Calculations on a film with its surfaces parallel to the (001) planes of Ag-Zn-Ga compound Ag8Zn2Ga (about 12 Å thick (on the ordered crystal's own axes), with Au for the outermost Ag) with LDA yield a density of states within about 0.2 eV of the Fermi level of 0.352 states/eV per atom. Calculations on the Nb-W-Al compound NbWAl6 [C2/m] with r2SCAN yield a density of states within about 0.2 eV of the Fermi level of 0.393 states/eV per atom. Calculations on a (11-20) slab of Y-Ni-Ga-Al compound YNi4GaAl2 [R-3m] (10.0 Å film) with HISS yield a density of states within about 0.2 eV of the Fermi level of 0.388 states/eV per atom. Calculations on a two-dimensional crystal of NbWSSe3 [Pmn21] (1 layer) with LDA yield a density of states within about 0.2 eV of the Fermi level of 0.473 states/eV per atom. With vdW-DF2, we obtain for a film with its surfaces parallel to the (110) planes of Au-Ag compound AuAg8 (about 12 Å thick ({100} on the underlying cubic axes), with In for the outermost Ag) a density of states within about 0.2 eV of the Fermi level of 0.364 states/eV per atom. Calculations on a (100) slab of Au-Al compound AuAl [P4/nmm] (10.6 Å film) with r2SCAN+SOC yield a density of states within about 0.2 eV of the Fermi level of 0.298 states/eV per atom. With r2SCAN, we obtain for a (110) slab of titanium tantalum niobium nitride TiTaNb2N4 [P4mm] (8.6 Å film) a density of states within about 0.2 eV of the Fermi level of 0.410 states/eV per atom. With LDA, we obtain for TlSe-type In0.5Ga0.5Se a density of states within about 0.2 eV of the Fermi level of 0.102 states/eV per atom.